{"compound": "Σ3 (111)[1-10] symmetric tilt CSL boundary in CsCl-type NiAl with Ni substituted by Ru", "system": "A = 0.57 nm² per solute", "method": "DFT (r2SCAN)", "remark": "not checked against measurements", "min E_seg vs. substitutional solute in bulk NiAl (E_seg < 0: segregation favored) [eV]": -0.18}